Calculated properties

[r²SCAN+rVV10] La2Co2S5 (Pnma): ΔH_f = -1.6 eV/atom
[r²SCAN+U+rVV10] CoWO3(SeO4) (P21): density = 5.60 g cm⁻³, energy relative to competing phases = 48 meV atom⁻¹
[r²SCAN+U] WO (P4_2/mmc): density = 12.68 g cm⁻³, energy relative to competing phases = 638 meV atom⁻¹
[r2SCAN] AlSi3C3N (P3m1), (10-10) surface (remark: may be polar): E_surf = 2.7 J/m^2
[r²SCAN+rVV10] Bi3GaSe6 (Pnma): volume per atom = 28 Å³ per atom
[r2SCAN] Li2TaO3 (C2): volume per atom = 9 Å³ per atom
[r2SCAN] Sc4PdPt (Pmc2_1): density = 6.53 g cm⁻³, energy relative to competing phases = 7 meV atom⁻¹, cohesive energy (E_coh) = 5.16 eV/atom, total density of states (TDOS) at E_F = 1.00 per eV per atom
[r2SCAN] AgPdNbO4 (Imma): ΔH_f = -1.5 eV/atom
[r2SCAN] MgSi3S2 (R-3m): energy relative to competing phases = 40 meV atom⁻¹, cohesive energy (E_coh) = 4.33 eV/atom
[HSEsol] LiTi(HF2)F4 (C2/c): volume per atom = 15 Å³ per atom
[r²SCAN+U] tavorite-type LiV(PO4)F: density = 3.27 g cm⁻³, energy relative to competing phases = -14 meV atom⁻¹
[r²SCAN+rVV10] HfCr4 (P4/nmm): highest magnetic moment on any atom = 2.53 Bohr magnetons, saturation magnetic polarisation J_s = 0.00 T, unsigned degree of spin polarisation at E_F = 0.00 %
[r2SCAN] Lu2Fe3Co4B3 (P6/mmm): density = 9.44 g cm⁻³, energy relative to competing phases = 96 meV atom⁻¹, cohesive energy (E_coh) = 5.34 eV/atom, total density of states (TDOS) at E_F = 0.33 per eV per atom
[r²SCAN+DMFT at 600 K with a fixed double counting, paramagnetic] Cr2Mn4GeSiC2 (Amm2), double counting: fixed, bands: r2scan, kelvin: 600: instantaneous local moment (DFT+DMFT) = 2.41 Bohr magnetons
[r²SCAN+rVV10 fit to orders] CrTeBr (I4_1md): spin-wave bandwidth from exchange constants fitted to magnetic orderings = 135 meV, Weiss constant from a fit to ordered spin states = 443 K, mean-field Curie temperature from energy mapping = 443 K
[r2SCAN] BaPdAl2O5 (C2): volume per atom = 14 Å³ per atom
[r2SCAN] CaZrSe3 (C2/m): volume per atom = 29 Å³ per atom
[r2SCAN] AlF3 (P41212): calculated smallest direct gap = 7.20 eV [observed: AlF3 (R-3c): band gap = 11.0 eV (approximate value)]
[HSE06] AlSiCN (Pna21): calculated smallest direct gap = 4.79 eV
[HSE06] Li2YMn2Zr2N6H (Cm): mean altermagnetic spin-splitting energy calculated with the HSE06 hybrid functional = 0.072 eV
[r2SCAN] Mo3BN5 (P1): magnetic moment = 0.0 μ_B/atom
[r²SCAN+U] Li2NiO2 (P-3m1), (0001) surface: E_vac − E_VBM = 3.3 eV
[r2SCAN] Hf3Tc4Zn (Im-3m): volume per atom = 16 Å³ per atom
[r2SCAN] Ba2ReCO3 (Immm): magnetic moment = 0.0 μ_B/atom